Computed values

Ti3ZrS8 [P2/m] was studied in PBE+D3(BJ), where its formation energy per atom equals -1.47 eV atom⁻¹.

WAlN2 [P3m1] was studied in AM05 (remark: doubtful: it includes the strain energy of another functional's geometry), where its formation energy per atom equals -0.76 eV atom⁻¹.

monoclinic gallium(III) sulfide [Cc] was studied in PET-MAD-S 1.6+D3(BJ) (machine-learned potential), where its formation energy per atom equals -0.90 eV atom⁻¹. When Ga2S3 (Cc) is measured, the formation enthalpy is -122.8 kcal/mol (298 K).

Within vdW-DF-C09, WMoS2Te2 [Cm] is found to have a formation energy per atom of -0.55 eV atom⁻¹.

CoAl3 [Pm-3m] was studied in r2SCAN meta-GGA (remark: doubtful: it includes the strain energy of another functional's geometry), where its formation energy per atom equals -0.19 eV atom⁻¹. In experiments on CoAl3 (phase not stated), the formation enthalpy is -36.4 kcal/mol (298 K).

Within rev-vdW-DF2, a 2D sheet of GeC (germanium carbide) [P-6m2] (1-layer) is found to have a formation energy per atom of 0.92 eV atom⁻¹.

Within PBE+D3(BJ), a sheet of TiVTe4 [P2/m] (1 layer) is found to have a formation energy per atom of -0.34 eV atom⁻¹.

brownmillerite Sr2In2O5 was studied in GGA-PBE, where its formation energy per atom equals -2.11 eV atom⁻¹.

A 2D sheet of rhombohedral zinc indium sulfide (1-layer) was studied in r2SCAN+D3(BJ), where its formation energy per atom equals -0.75 eV atom⁻¹.

Within GGA-PBEsol, BaIr2P2 [I4/mmm] is found to have a formation energy per atom of -0.90 eV atom⁻¹.

HfZrSiGeO8 [I-4] was studied in GGA-PBEsol (remark: doubtful: it includes the strain energy of another functional's geometry), where its formation energy per atom equals -2.96 eV atom⁻¹.

Within GGA-PBEsol, WTeMo2O12 [P4] is found to have a formation energy per atom of -1.72 eV atom⁻¹.